Calculated properties

r2SCAN+U run on YFeIrO6 (P-31c) finished: sizes of spin moments (with spin-orbit coupling, Fe) = 3.99 μB, sizes of spin moments (with spin-orbit coupling, Ir) = 0.93 μB, net spin moment (with spin-orbit coupling) = 2.18 μB per formula unit
r²SCAN run on Sr2RuNbO6 (I4/m) finished: plasma frequency = 2.14 eV, rms Fermi velocity = 2.92 ×10⁵ m/s, resistivity times mean free path = 33.0 ×10⁻¹⁶ Ω m², lowest plasma frequency = 1.88 eV, highest plasma frequency = 2.26 eV, resistivity times mean free path along best axis = 32.1 ×10⁻¹⁶ Ω m²
r2SCAN+U shifted to the HSE06 gap run on Cs2U2O5F2 (C2/m) finished: refractive index at long wavelengths = 1.79, electronic permittivity = 3.20, refractive index at 589 nm = 1.82, birefringence at long wavelengths = 0.067, birefringence at 589 nm = 0.074, Abbe number = 32
r2SCAN+U+rVV10 run on RbTiCl4 (C2/c) finished: magnetisation = 0.065 T
r2SCAN+rVV10 run on CsLuCuTe3 (P21/m) finished: quadrupole coupling size (Lu) = 443 MHz, highest NQR line (Lu) = 92.7 MHz, field gradient Vzz (Cu) = 2.98 ×10²¹ V/m², field gradient's asymmetry (Cu) = 0.95, quadrupole coupling size (Cu) = 15.8 MHz, highest NQR line (Cu) = 9.03 MHz
r2SCAN+rVV10 run on SiSeBr (P2/m) finished: hole mass (at 7° from the normal to the ab plane) = 0.40 m_e, hole mass (at 7° from a) = 1.7 m_e, hole mass (along b) = 2.7 m_e
r²SCAN run on BaSrP2O7 (Pnma) finished: quadrupole coupling size (Sr) = 35.1 MHz, highest NQR line (Sr) = 5.85 MHz
r²SCAN run on CaIn2ZrO6 (R3) finished: electron mass (in the ab plane) = 0.43 m_e, electron mass (along c) = 0.39 m_e